binary-encounter-Bethe (BEB) theory on G0W0 levels//ωB97X-D3(BJ) run on gaseous Te(NMe2)(OH), name: (dimethylamido)(hydroxo)tellurium (remark: this method missed its lab check) finished: total electron ionization (EI) cross-section maximum = 15.8 Å²
binary-encounter-Bethe (BEB) theory on Hartree-Fock orbitals with an ωB97M-V threshold run on gaseous SiH3(tBu), name: (tert-butyl)silane (remark: this method missed its lab check) finished: total electron ionization (EI) cross-section maximum = 14.8 Å²
binary-encounter-Bethe (BEB) theory on G0W0 levels//ωB97X-D3(BJ) run on gaseous GeMe3(NMe2), name: (dimethylamino)trimethylgermane (remark: this method missed its lab check) finished: total electron ionization (EI) cross-section maximum = 22.2 Å²
binary-encounter-Bethe (BEB) theory on G0W0 levels//ωB97X-D3(BJ) run on gaseous CoCp, name: (cyclopentadienyl)cobalt (remark: not checked against measurements) finished: total electron ionization (EI) cross-section maximum = 17.3 Å², incident electron energy at maximum ionization cross section = 80 eV
binary-encounter-Bethe (BEB) theory on Hartree-Fock orbitals with an ωB97M-V threshold run on gaseous AlH(OtBu), name: (tert-butoxo)hydridoaluminium (remark: this method missed its lab check) finished: total electron ionization (EI) cross-section maximum = 15.3 Å²
binary-encounter-Bethe (BEB) theory on G0W0 levels//ωB97X-D3(BJ) run on gaseous W(CO)5(PH3), name: pentacarbonyl(phosphine)tungsten (remark: not checked against measurements) finished: total electron ionization (EI) cross-section maximum = 26.3 Å², incident electron energy at maximum ionization cross section = 80 eV
binary-encounter-Bethe (BEB) theory on G0W0 levels//ωB97X-D3(BJ) run on gaseous HfCl2(NH2)2, name: diamidodichlorohafnium (remark: not checked against measurements) finished: total electron ionization (EI) cross-section maximum = 16.9 Å², incident electron energy at maximum ionization cross section = 71 eV
binary-encounter-Bethe (BEB) theory on G0W0 levels//ωB97X-D3(BJ) run on gaseous AsH2(SiMe3), name: (trimethylsilyl)arsine (remark: this method missed its lab check) finished: total electron ionization (EI) cross-section maximum = 18.4 Å²
binary-encounter-Bethe (BEB) theory on G0W0 levels//ωB97X-D3(BJ) run on gaseous ZnH(NEt2), name: (diethylamido)hydridozinc (remark: this method missed its lab check) finished: total electron ionization (EI) cross-section maximum = 17.4 Å²
binary-encounter-Bethe (BEB) theory on G0W0 levels//ωB97X-D3(BJ) run on gaseous TeMe(SMe), name: (methanethiolato)(methyl)tellurium (remark: this method missed its lab check) finished: total electron ionization (EI) cross-section maximum = 16.4 Å²
binary-encounter-Bethe (BEB) theory on Hartree-Fock orbitals with an ωB97M-V threshold run on gaseous BH2(OH2), name: aquadihydridoboron (remark: this method missed its lab check) finished: total electron ionization (EI) cross-section maximum = 5.68 Å²
binary-encounter-Bethe (BEB) theory on G0W0 levels//ωB97X-D3(BJ) run on gaseous IrO2Br, name: bromodioxoiridium (remark: not checked against measurements) finished: total electron ionization (EI) cross-section maximum = 12.0 Å², incident electron energy at maximum ionization cross section = 80 eV